Computed values

| Formula | Symmetry | System | Method | Remark | Result |
|---|---|---|---|---|---|
| (100) Ni<sub>5</sub>Ir surface | C2/m | 15.0 Å film | DFT-PBEsol | - | mean nearest-neighbour (NN) spacing 2.444 Å; geometric slab thickness excluding atomic radii 13.54 Å; separation of the closest pair of atoms 2.409 Å |
| Zr<sub>3</sub>HfS<sub>8</sub> | R-3m | atomically thin sheet, 3 layers | DFT (LDA) | - | ionization potential 6.31 eV |
| Ba2CdSb2 | Cmc21 | (100) surface, 4.9 Å film | DFT (LDA) | - | theoretical direct band gap 1.100 eV |
| hexagonal zinc telluride | P6<sub>3</sub>mc | Fe atom occupying a Zn lattice site, 1 in 18 | DFT-r2SCAN | - | net spin magnetization integrated over the cell 4 μB; largest atomic spin magnetic moment 3.427 μB |
| cubic strontium ferrate(IV) | - | Ta atom occupying a Sr lattice site, 1 in 7 | PBEsol+DMFT | - | largest long-lived d-shell local moment in the paramagnetic state 4.285 μB; highest instantaneous on-site magnetic moment of the d electrons 4.369 μB |
| 6R-TaS2 | R3m | C substituting for S (site 3 of 4), 1 in 16 | r2SCAN+D3(BJ) | - | lattice parameter a 3.353 Å; length of lattice vector c 36.02 Å; average nearest-neighbor distance at the 3-coordinate dopant site 2.031 Å; volume change per atom 1.464 % |
| Cu6InO8 | Fm-3m | Pb substituting for In, 1 in 4 | PET-OMat-S (machine-learned potential) | - | energy of substitution 1.47 eV |
| (10-11) Ga<sub>3</sub>Pt<sub>3</sub>Mg surface | R-3 | 11.0 Å film | DFT-HSE06 | doubtful: it includes the strain energy of another functional's geometry | γ<sub>surf</sub> 1.30 J m-2 |